Calculated properties

Formula; Case; Functional; Remark; Result
bare RuAl(110); C atom (bonded to H, 2 C and Ru, and to Ru of the surface) of intact adsorbed (2,4-dimethylpentadienyl)(ethylcyclopentadienyl)ruthenium, coverage 1.00 per nm²; r2SCAN ΔSCF on r2SCAN+rVV10 geometries; "not checked against measurements; partly dissociated, with a bond stretched by over 18%"; "core-level C 1s binding-energy shift (relative to C bonded to H, 2 C and Ru in gaseous Ru(EtCp)(dmpd), 1.42, 1.43 and 2.20 Å from its heavy neighbours, after adding the adsorbate-free surface's work function) -0.21 eV; initial-state part of the C 1s shift (relative to C bonded to H, 2 C and Ru in gaseous Ru(EtCp)(dmpd), 1.42, 1.43 and 2.20 Å from its heavy neighbours, after adding the adsorbate-free surface's work function) 2.12 eV; final-state (screening) part of the C 1s shift (relative to C bonded to H, 2 C and Ru in gaseous Ru(EtCp)(dmpd), 1.42, 1.43 and 2.20 Å from its heavy neighbours, after adding the adsorbate-free surface's work function) -2.33 eV"
pristine W(110); C atom (bonded to 2 H, C and Si) of intact adsorbed Si(nPr)Cl3, at a coverage of 0.88/nm²; PBEsol ΔSCF on r2SCAN+rVV10 geometries; "not checked against measurements; at best metastable, as a reacted form is lower"; core-level C 1s binding-energy shift (relative to C bonded to 2 H, C and Si in gaseous Si(nPr)Cl3, after adding the adsorbate-free surface's work function) -1.08 eV